Computed values

| compound | space group | case | method | remark | result | expt. |
|---|---|---|---|---|---|---|
| (11-20)-oriented TiMoC surface | P3m1, No. 156 | t_film = 7.5 Å | RPBE | - | work function φ 3.38 eV | - |
| SnGe | R-3m | (11-20) surface, 4.4 Å film, hydrogen-capped | GGA-PBE | - | slab thickness between the outermost non-H nuclei 2.283 Å; smallest separation between two non-hydrogen atoms 2.473 Å | - |
| HfW3O8 | P1, No. 1 | - | GGA-PBE | - | volume per atom 10.8 Å³ per atom | - |
| Ta3Mo | Fm-3m, No. 225 | - | GGA-PBEsol | - | mean density of states in a window of roughly ±0.4 eV centred on EF 1.021 states/eV per atom; direction-averaged ωp 8.463 eV; directionally averaged resistivity–mean free path product 4.915 10⁻¹⁶ Ω m²; ΔH_mix from the Im-3m end members Mo and Ta -69.81 meV per atom | - |
| BiSb5Te9 | Cm, No. 8 | - | PBE+D3(BJ) | - | volume per atom 31.8 Å³ per atom | - |
| Sr4Bi3 | I-43d, No. 220 | neutral V_Bi, 28-atom host supercell, Bi-rich regime | GGA-PBE | - | E_form 0.65 eV | - |
| Cd4HgTe5 | Imm2, No. 44 | - | GGA-PBEsol | - | unit-cell parameter a 4.606 Å; lattice parameter b 23.00 Å; cell parameter along the c axis 6.500 Å; crystal density 6.211 g cm⁻³; average nearest-neighbour interatomic distance 2.816 Å; shortest interatomic distance d_min 2.814 Å | - |
| HfZrSe4 | P2/c, No. 13 | freestanding sheet, 2 ML | HSE06@PBE | - | calculated minimum direct band gap 1.336 eV | - |
| rocksalt lithium fluoride | - | - | GGA-PBE | doubtful: it includes the strain energy of another functional's geometry | formation energy -2.92 eV atom⁻¹ | formation enthalpy -147.45 kcal/mol, or -3.197 eV/atom (single crystal, 298.15 K) |
| (100)-oriented LaSbTe surface | P4/nmm, No. 129 | t_film = 11.1 Å | PET-OMAD-S (machine-learned potential) | - | surface energy 0.68 J/m^2 | - |
| (001)-oriented monoclinic hafnium dioxide surface | P21/c, No. 14 | t_film = 13.2 Å | r²SCAN | - | surface energy 1.72 J/m^2 | - |
| InBr (indium(I) bromide) | Cmcm, No. 63 | freestanding sheet, layer count 1 | rev-vdW-DF2 | - | ionization potential (IP) 5.21 eV | - |
| (0001)-oriented alpha-quartz silicon dioxide surface | - | t_film = 7.3 Å | rigid-ion Morse (force field) | - | surface energy 2.56 J/m^2 | SiO2 (quartz, P3121): mean surface energy 0.78 J/m² (powder) |
| Fe3Sn | - | film, in (0001) orientation,, thickness ≈ 8 Å, Ge substituted for the outermost Sn | GGA-PBEsol | - | average nearest-neighbour interatomic distance 2.482 Å; out-of-plane distance between the outermost atoms 6.373 Å; substituent–host NN distance in the slab 2.640 Å | - |
| YBa2Cu3O7 | Pmmm | N substituting for O (site 2 of 4), 7.14% N | GGA-PBEsol | doubtful: the average over energy may be far from the value at the Fermi level itself, and can even change the other way | mean density of states in a window of roughly ±0.4 eV centred on EF 0.441 states/eV per atom | - |
| KZnBi | P4/nmm | (100) surface, 11.8 Å film | LDA | - | calculated energy band gap 0.00 eV | - |
| (001)-oriented orthorhombic platinum silicide surface | - | t_film = 9.0 Å | GGA-PBE | - | average nearest-neighbour interatomic distance 2.414 Å; slab thickness d between the centres of the outermost atoms 8.017 Å; shortest interatomic distance d_min 2.382 Å | - |
| BiSb5Se3Te6 | Cm, No. 8 | freestanding sheet, 2 ML | PBEsol+D3 | - | ionization potential (IP) 4.82 eV | - |
| Bi2Te3 (bismuth(III) telluride) | R-3m, No. 166 | freestanding sheet, 2 ML | LDA | - | calculated minimum direct band gap 0.527 eV | bulk Bi2Te3 (R-3m): smallest direct gap 0.18 eV |
| (11-20)-oriented BiSb3 surface | R3m, No. 160 | t_film = 4.4 Å | GGA-PBEsol | - | work function φ 4.38 eV | - |
| Ga8Se7S | P3m1, No. 156 | neutral V_Se (site 4 of 7), 48-atom cell, μi = μi(pure element) | PBE+D4 | doubtful: it includes the strain energy of another functional's geometry | E_form 2.85 eV | - |
| PdPt3SiGe3 | I4mm, No. 107 | - | PET-OMAD-S (machine-learned potential) | - | elastic stiffness c44 55.85 GPa; maximum zone-centre vibrational frequency of the computational cell 361.7 1/cm; mixing energy relative to Pd4SiGe3 and Pt4SiGe3 in the I4mm structure -2.685 meV per atom; Poisson's ratio νH in the Hill approximation 0.368; speed of sound (longitudinal, polycrystalline) 4.206 km s⁻¹; transverse wave speed cT in a polycrystalline solid 1.923 km s⁻¹ | - |
| B2Al3P4As | R3m, No. 160 | Si_P (site 2 of 4), 1 of 16 replaced | r²SCAN | doubtful: the moment doesn't fit the electron count, so bands are partly filled on this k-mesh | total magnetization of the cell 0.556 μB; maximum local spin moment 0.034 μB | - |
| In2BrI | Amm2 | - | r2SCAN+rVV10 | - | calculated energy band gap 0.91 eV | - |